We ran LAK on r2SCAN geometries on an O atom (bonded to 1 Ga and 2 Zn; 2.76 Å from the defect) at interstitial H (charge -1; as a hydroxyl; nearest metals Zn at 2.5 Å, Ga at 2.7 Å, Zn at 2.7 Å, In at 2.8 Å and Zn at 2.8 Å) in InGaZnO$_4$ with an amorphous structure (remark: such values missed their lab check; a learned potential made the glass; metals trap two of the electrons, and in HSE06 such forms are almost never as stable as charge +1; includes a lasting rearrangement of the glass) and found that its quadrupole coupling C_Q of ¹⁷O is 5.54 MHz.

When an O atom (bonded to 2 In and 2 Zn at 1.97 to 2.15 Å) in amorphous In-Ga-Zn oxide (In:Ga:Zn = 4:2:3) (defect-free, quenched sample 6) is calculated with HSE06 on r2SCAN geometries (remark: such values missed their lab check; a learned potential made the glass), the quadrupole coupling C_Q of ¹⁷O is 1.83 MHz.

We ran HSE06 on r2SCAN geometries on an O atom (bonded to 4 In; to 3 In without the defect; 2.77 Å from the defect) at an O vacancy (charge +2; the missing O was bonded to 4 In; nearest metals In at 2.2 Å, In at 2.3 Å, In at 2.3 Å, In at 2.7 Å and In at 3.6 Å) in amorphous In2O3 (remark: such values missed their lab check; a learned potential made the glass; includes a lasting rearrangement of the glass) and found that its quadrupole coupling C_Q of ¹⁷O is -1.30 MHz.

We ran LAK on r2SCAN geometries on an O atom (bonded to 2 Ga and 1 Zn; 3.51 Å from the defect) at an O vacancy holding one H (charge +1; as H on metal; the missing O was bonded to 1 In, 1 Ga and 1 Zn; nearest metals Ga at 2.0 Å, Zn at 2.3 Å, In at 2.7 Å, Zn at 3.3 Å and Zn at 3.5 Å) in a-InGaZnO (In:Ga:Zn = 1:3:6) (remark: such values missed their lab check; a learned potential made the glass; includes a lasting rearrangement of the glass) and found that its quadrupole coupling C_Q of ¹⁷O is 4.70 MHz.

We ran HSE06 on r2SCAN geometries on an O atom (bonded to 2 In and 1 Ga; 3.55 Å from the defect) at an O vacancy (charge 0; the missing O was bonded to 3 In; nearest metals In at 1.8 Å, In at 2.2 Å, In at 2.3 Å, In at 2.8 Å and Ga at 3.8 Å) in amorphous In-Ga mixed oxide with a molar In-to-Ga ratio of 3:1 (remark: such values missed their lab check; a learned potential made the glass; the sign means little, as η is near 1) and found that its quadrupole coupling C_Q of ¹⁷O is 3.68 MHz.

When an O atom (bonded to 1 Ga and 2 Zn; 3.27 Å from the defect) at interstitial H (charge +1; as a hydroxyl; nearest metals Ga at 2.4 Å, Ga at 2.6 Å, In at 2.8 Å, Zn at 3.1 Å and In at 3.3 Å) in a-InGaZnO (In:Ga:Zn = 1:1:2) is calculated with LAK on r2SCAN geometries (remark: such values missed their lab check; a learned potential made the glass), the quadrupole coupling C_Q of ¹⁷O is 4.65 MHz.

We ran HSE06 on r2SCAN geometries on an O atom (bonded to 4 In; 2.80 Å from the defect) at an O vacancy holding two H (charge +2; as one H on metal and a hydroxyl; the missing O was bonded to 1 In and 2 Ga; nearest metals Ga at 1.8 Å, Ga at 1.9 Å, In at 2.4 Å, Ga at 3.4 Å and In at 3.8 Å) in amorphous In-Ga mixed oxide with a molar In-to-Ga ratio of 1:1 (remark: such values missed their lab check; a learned potential made the glass) and found that its quadrupole coupling C_Q of ¹⁷O is 2.14 MHz.

We ran HSE06 on r2SCAN geometries on an O atom (bonded to 3 In and 1 Ga at 1.89 to 2.32 Å) in a-InGaZnO (In:Ga:Zn = 2:2:1) (defect-free quenched configuration #7) (remark: such values missed their lab check; a learned potential made the glass) and found that its quadrupole coupling C_Q of ¹⁷O is -3.00 MHz.

When an O atom (bonded to 3 In and 1 Zn; 3.04 Å from the defect) at an O vacancy (charge +2; the missing O was bonded to 1 In and 2 Zn; nearest metals In at 2.4 Å, Zn at 2.4 Å, Zn at 2.7 Å, In at 3.6 Å and In at 3.7 Å) in amorphous In-Zn mixed oxide with a molar In-to-Zn ratio of 5:1 is calculated with r2SCAN (remark: such values missed their lab check; a learned potential made the glass), the quadrupole coupling C_Q of ¹⁷O is -1.93 MHz and the field-gradient asymmetry η is 0.64.

When an O atom (bonded to 4 In at 2.12 to 2.26 Å) in a-InGaZnO (In:Ga:Zn = 3:1:2) (defect-free quenched configuration #7) is calculated with r2SCAN (remark: such values missed their lab check; a learned potential made the glass), the quadrupole coupling C_Q of ¹⁷O is -1.49 MHz and the field-gradient asymmetry η is 0.36.

When an O atom (bonded to 4 In at 2.04 to 2.35 Å) in a-InGaZnO (In:Ga:Zn = 2:1:1) (defect-free quenched configuration #6) is calculated with HSE06 on r2SCAN geometries (remark: such values missed their lab check; a learned potential made the glass), the quadrupole coupling C_Q of ¹⁷O is -2.50 MHz.

We ran LAK on r2SCAN geometries on an O atom (bonded to 2 In, 1 Ga and 1 Zn; 3.81 Å from the defect) at interstitial H (charge +1; as a hydroxyl; nearest metals Ga at 2.4 Å, In at 2.7 Å, In at 2.7 Å, Ga at 3.0 Å and Zn at 3.3 Å) in a-InGaZnO (In:Ga:Zn = 1:3:2) (remark: such values missed their lab check; a learned potential made the glass) and found that its quadrupole coupling C_Q of ¹⁷O is -2.96 MHz.